Calculated properties

According to HISS, a Ge dangling bond (backed by two Ge and one Si) near the interface of SiO2 on relaxed Si0.25Ge0.75(001) (0.5 Å into the Si0.25Ge0.75 from interface 2, total charge +1, reaction: Ge-H → bare Ge + H in a nearby bond) (remark: one path at one site in one model; the products have a lower arrangement; the same calculation in HSE06 missed its lab check) has a FS energy w.r.t. neutral passivated site + h⁺ at E<sub>VBM</sub>(Si<sub>0.25</sub>Ge<sub>0.75</sub>) of 1.94 eV.